Computed values

HISS gives •Si≡(Ge,O,Si) dangling bond near the interface of the HfO2/SiO2/Si0.5Ge0.5(001) stack with the Si0.5Ge0.5 strained to Si (0.7 Å into the Si0.5Ge0.5 from interface 1, the upper (001) face of Si0.5Ge0.5 against SiO2, total charge 0, reaction: among the atoms of Si• + H2S, a step that breaks Ge-Si, Hf-S and S-H and forms Si-H and Si-S) (remark: one path at one site in one model; a more direct path may be much lower; not checked against measurements) an energy of the transition state relative to the neutral dangling bond alone and H2S in the gas of 1.17 eV.